DFT results

* low-cristobalite SiO2(101) with 4.9 single silanol groups per square nanometre, reaction O-H* + SiMe3Cl → O-SiMe2Cl* + CH4 (first ligand exchange), 1.63 nm² cell: ωB97M-V//r2SCAN+rVV10 (remark: r2SCAN+rVV10 missed its lab check on barriers; a lower path may exist; other bonds change too) activation barrier (from the adsorbed state) 2.00 eV, transition-state energy (relative to the separated reactants) 1.45 eV, reverse barrier (from the adsorbed products) 3.09 eV, overall barrier (largest rise from any state to a later one, desorption included) 2.00 eV
* Si(100)-(2×1):Cl with one Cl per dimer atom, reaction Cl* + SiHCl3 → H* + SiCl4, 1.18 nm² cell: rev-vdW-DF2//r2SCAN+rVV10 (remark: r2SCAN+rVV10 missed its lab check on barriers) activation barrier (from the adsorbed state) 1.86 eV, transition-state energy (relative to the separated reactants) 1.61 eV